{"formula": "monoclinic SnPbSSe", "sg": "Cm", "xc": "WC", "remark": "doubtful: it includes the strain energy of another functional's geometry", "energy of mixing from Pb2SSe and Sn2SSe in the C2/m structure [meV/atom]": 9.077}